Simulation summary

When AgGa6 (P4/mmm) is calculated with r2SCAN, the reflectance at 450 nm is 85 %, the reflectance at 550 nm is 84 %, the reflectance at 633 nm is 81 % and the reflectance at 650 nm is 80 %.
We ran r²SCAN+rVV10 on Bi2SbSe4 (C2/m, no. 12) and found that its reflectance at 450 nm is 54 %, its reflectance at 550 nm is 50 %, its reflectance at 633 nm is 47 % and its reflectance at 650 nm is 46 %.
When Zr3GaP (Cmcm) is calculated with r2SCAN, the reflectance at 450 nm is 44 %, the reflectance at 550 nm is 46 %, the reflectance at 633 nm is 50 % and the reflectance at 650 nm is 51 %.
We ran r2SCAN on CuAu5Ga2 (Pbam, no. 55) and found that its reflectance at 450 nm is 64 %, its reflectance at 550 nm is 69 %, its reflectance at 633 nm is 72 % and its reflectance at 650 nm is 72 %.